{"formula": "ordered Cd₀.₂₅Zn₀.₇₅S", "sg": "P4̄3m, no. 215", "xc": "Boltzmann equation in r2SCAN", "κph anisotropy ratio (max/min, 300 K, r2SCAN-BTE)": 1.00, "minimum principal component of κph(300 K) from the BTE at the r²SCAN level [W/(m K)]": 14.98, "mean fractional phonon linewidth ⟨Γ/ω⟩ at T = 300 K from r²SCAN [%]": 1.5, "orientation-averaged phonon thermal conductivity at 300 K from r²SCAN Boltzmann transport calculations [W/(m K)]": 14.98}